crystal & space group & case & method & onset of empty surface states below the bulk CB edge [eV] & tensile surface stress τ averaged over in-plane directions [N/m] \\
\hline
juangodoyite Na2Cu(CO3)2 & P21/c & (001) surface, ending in NaO over CO & r²SCAN & 0.16 & -0.1 \\
YBO3 & Cmcm & (110) surface, ending in O over B and Y2BO5 & r²SCAN & 0.28 & 0.6 \\
SrMn(CO$_3$)$_2$ & R$\bar{3}$ & (0001) surface plane, terminated by a half-occupied layer of Mn, with CO$_3$ beneath & r²SCAN+U & 1.64 & -0.3 \\
β-ferrous sulfate & - & (100) surface plane, terminated by a half-occupied layer of Fe, with 3 O beneath & r²SCAN+U & 0.33 & -1.0 \\
Au$_3$TaTe$_4$ & P$\bar{4}$3m & (110) surface plane, terminated by a half-occupied layer of Au$_2$Te$_2$, with AuTaTe$_2$ beneath & r²SCAN+rVV10 & 0.26 & 0.3 \\
orthorhombic lanthanum tantalate & - & (010) surface plane, O-terminated, with La beneath & r²SCAN & 0.10 & 0.1 \\
vanadium monoxide (VO) & Pmmn & (121) surface plane, VO-terminated, with VO beneath & r²SCAN+U & 1.66 & 1.9 \\
SnP$_2$N$_4$ & Cmm2 & (100) surface plane, terminated by a half-occupied layer of Sn$_4$N$_4$, with 4 P beneath & r²SCAN & 0.72 & 0.4 \\
ZnGeAsP & Cc & (010) surface plane, ZnGeAsP-terminated, with ZnGeAsP beneath & r²SCAN & 0.54 & 0.7 \\
Ba$_3$Sc$_4$O$_9$ & R$\bar{3}$ & (0001) surface plane, Sc-terminated, with 3 O beneath & r²SCAN & 2.49 & -2.7 \\
manganese metasilicate (MnSiO$_3$) & C2/c & (010) surface plane, MnO$_2$-terminated, with Mn beneath & r²SCAN+U & 0.10 & 1.7 \\
skutterudite Rh$_2$Ge$_3$Se$_3$ & - & (01$\bar{1}$2) surface plane, terminated by a half-occupied layer of Rh$_4$Ge$_2$Se$_2$, with 2 Se beneath & r²SCAN & 0.45 & 0.1 \\